| Formula | Space group | System | Method | Remark | Result |
|---|---|---|---|---|---|
| monoclinic gallium(III) oxide | - | Zr–C defect pair (Zr_Ga–C_O), charge -1, at a 6-fold site of Ga and a 4-fold site of O, C1 symmetry, local vibrational mode: the only one, mainly a stretch of Ga-C | r2SCAN | its lab check passed, but had no case like this | ¹²C→¹³C isotope shift of the harmonic frequency for the defect's C atom -32.2 cm⁻¹ |
| gallium(III) nitride | - | N–Si defect pair (N_i–Si_Ga), charge 0, Cs symmetry, local vibrational mode: the 6th highest of 11 | r2SCAN | may lie within the host's longitudinal optical band | ²⁸Si→³⁰Si isotope shift of the harmonic frequency for the defect's Si atom -4.5 cm⁻¹; Δω_harm (¹⁴N → ¹⁵N at an N site 1.79 Å from the defect Si) -10.4 cm⁻¹ |
| alpha-quartz silicon dioxide | P3221 | P–Mg defect pair (P_Si–Mg_Si), charge -1, C1 symmetry, local vibrational mode: the highest of 2, mainly a stretch of O-P | r2SCAN | its lab check passed, but had no case like this; may lie within the host's longitudinal optical band | change in harmonic vibrational frequency on ¹⁸O labelling of one ¹⁶O lying 1.47 Å from the P of the defect -34.6 cm⁻¹ |
| silicon | - | N–N defect pair (N_i–N_i), charge 0, C2h symmetry, local vibrational mode: the 4th highest of 8, shared by the defect's N and N | r2SCAN | - | change in harmonic vibrational wavenumber upon ¹⁵N labeling of both ¹⁴N atoms in the defect -17.5 cm⁻¹ |
| β-silicon nitride | - | P–C defect pair (P_Si–C_Si), charge -3, C1 symmetry, local vibrational mode: the 3rd highest of 5 found about its light atoms, in a phonon gap | r2SCAN | its lab check passed, but had no case like this; the defect has a further local mode, which wasn't calculated; further local modes may be missing | ¹²C→¹³C isotope shift of the harmonic frequency for the defect's C atom -6.3 cm⁻¹ |
| 4H-silicon carbide | P63mc | N–Mg defect pair (N_C–Mg_Si), 4H polytype, charge -1, Cs symmetry, local vibrational mode: the highest of 2, in a phonon gap | r2SCAN | its lab check passed, but had no case like this | Δω_harm (¹⁴N → ¹⁵N at the defect N) -14.4 cm⁻¹ |
| monoclinic IGZO | P2/m | Si–Li defect pair (Si_Ga–Li_Zn), Ga and Zn ordered in rows, charge 0, C1 symmetry, local vibrational mode: the 2nd highest of 4 | r2SCAN | its lab check passed, but had no case like this | ²⁸Si→³⁰Si isotope shift of the harmonic frequency for the defect's Si atom -11.0 cm⁻¹; change in harmonic vibrational frequency on ¹⁸O labelling of one ¹⁶O lying 1.64 Å from the Si of the defect -17.7 cm⁻¹ |
| monoclinic ZrO2 | P21/c | C on O's site next to interstitial H, charge +3, at a 3-fold site of O, C1 symmetry, local vibrational mode: the 3rd highest of 5, a bend or wag of H across its bond to C | r2SCAN | - | ¹²C→¹³C isotope shift of the harmonic frequency for the defect's C atom -7.2 cm⁻¹; change in harmonic vibrational frequency on ¹⁸O labelling of one ¹⁶O lying 1.46 Å from the C of the defect -3.8 cm⁻¹ |